[HSE06] cubic Y2O3 in Ia-3, B on O's site (remark: a further charge may be stable): maximum stable charge state = 5 e
[r2SCAN with HSE06 band edges] Al7BN8 in Cm, No. 8, Ta_B center, an ordered alloy: maximum stable charge state = 2 e
[HSE06] ordered Hf0.5Zr0.5O2 in P-1, No. 2, Au_Hf center, an ordered alloy: maximum stable charge state = 1 e, lowest stable defect charge state = -3 e
[HSE06] ordered Ge0.25Si0.75 in P-4m2, No. 115, Fe_Si center, an ordered alloy, on the 2g site with 2 Si + 2 Ge neighbours at a mean 2.38 Å (remark: a further charge may be stable; this method missed its lab check): maximum stable charge state = 0.00 e, lowest stable defect charge state = -1 e
[r2SCAN+rVV10 with HSE06 band edges] ordered InAs0.25P0.75 in P-43m, No. 215, Mg_i center, an ordered alloy (remark: a further charge may be stable; a lower state may be missing): maximum stable charge state = 2 e, lowest stable defect charge state = 0.00 e
[dielectric-dependent range-separated hybrid r2SCAN] B_ad on free-standing ML 2H-MoS2 (remark: a charge is only barely stable): highest stable charge state = 2 e, lowest thermodynamically stable charge state = -1 e
[r2SCAN+rVV10 with HSE06 band edges] ZB InP, Sb_In center: maximum stable charge state = 2 e, lowest stable defect charge state = 0.00 e
[HSE06] rhombohedral Bi2Te3 in R-3m, No. 166, H_i center (remark: a lower state may be missing; this method missed its lab check): maximum stable charge state = 1 e, lowest stable defect charge state = -1 e